{"compound": "CdAl2SnAs4", "space_group": "I-4", "method": "r²SCAN+rVV10", "density [g/cm³]": 4.84, "energy above competing phases [meV/atom]": 13, "cohesive energy [eV/atom]": 3.45}
{"compound": "LiZn2BS4", "space_group": "I-4", "method": "HSE06", "magnetic moment [μB/atom]": 0.0}
{"compound": "GdCuHg6Zn8Se8S8(101)", "space_group": "Cm, no. 8", "method": "r²SCAN+rVV10", "surface energy [J/m2]": 0.5}
{"compound": "RuTaO4", "space_group": "P21212, no. 18", "method": "r2SCAN", "formation energy [eV/atom]": -2.2}
{"compound": "Fe6Ga", "space_group": "R-3m", "system": "(10-10) surface", "method": "r2SCAN", "work function [eV]": 4.1}
{"compound": "ZrCu2As2", "space_group": "P-3m1, no. 164", "method": "r2SCAN", "volume [Å³/atom]": 17}
{"compound": "Ti12V24CuC30", "space_group": "C2/m", "system": "no spin", "method": "r2SCAN", "volume [Å³/atom]": 10}
{"compound": "LiMgCdGaO4", "space_group": "Pc, no. 7", "method": "HSE06", "calculated least direct gap [eV]": 3.81}
{"compound": "CsIr4Ga2Al2", "space_group": "P4/nmm", "method": "r²SCAN+rVV10", "formation energy [eV/atom]": -0.6}
{"compound": "Hf3GaPbB3(0001)", "space_group": "P321, no. 150", "method": "r2SCAN", "adsorption energy of whole H2O in r2SCAN [eV]": -0.43}
{"compound": "Mg4P6N12S", "space_group": "I-43m", "method": "r2SCAN", "density [g/cm³]": 2.83, "energy above competing phases [meV/atom]": -99, "cohesive energy [eV/atom]": 4.82}
{"compound": "Bi4SbS7", "space_group": "Cm, no. 8", "method": "r²SCAN+rVV10", "formation energy [eV/atom]": -0.3}
{"compound": "α′-Ag3In", "space_group": "Pm-3m", "method": "r2SCAN", "bulk modulus [GPa]": 92}
{"compound": "ZnAl6As4Se4", "space_group": "I-4m2", "method": "r²SCAN+rVV10", "formation energy [eV/atom]": -0.8}
{"compound": "Be11RhSe12", "space_group": "C2, no. 5", "method": "r²SCANh", "volume [Å³/atom]": 18}
{"compound": "Fe4SnSe9", "space_group": "P-1, no. 2", "method": "r²SCAN+rVV10", "mean surface energy of the equilibrium shape [J/m²]": 0.51, "share of the equilibrium shape on its main form of face [%]": 67, "flatness of the equilibrium shape": 3.5, "elongation of the equilibrium shape": 1.18, "sphericity of the equilibrium shape": 0.67, "formation energy of a 5 nm particle [eV per atom]": -0.231}